DFT results

Calculations on a surface Hf atom (bonded to 7 O, and to F of the adsorbate; 2.4 Å below the adsorbate-free surface's top heavy atom) beside reacted F2 (split into 2 × F (on Hf)) on hydroxylated m-HfO2(-111) with 2.3 terminal OH, 2.3 bridging OH and 2.3 H2O per nm² (adsorbate coverage of 0.76 per nm²) with PBEsol ΔSCF on r2SCAN+rVV10 geometries (remark: its lab check passed, but had no case like this; its calibration, in a metal, may not carry over; other products may be lower; less sure for a transition metal in a compound) yield a Hf 4f7/2 BE (vs. E_vac of the adsorbate-free surface, one-point calibration to experiment) of 20.77 eV.

With PBE0-D3(BJ) on r2SCAN+rVV10 geometries, we obtain for the reaction Ta-N + HBr → Ta-Br + H-N of one molecule with one Ta-N bond in vitreous Ta3N5 (lowest-lying among such bonds considered) (remark: the same calculation in r2SCAN+rVV10 missed its lab check on reaction energies; a learned potential made the glass; the search is unsure in glasses with a metal; the attacked bond doesn't fully break) a reaction energy ΔE referenced to the isolated molecule and the bare glass, negative if favorable of -0.95 eV.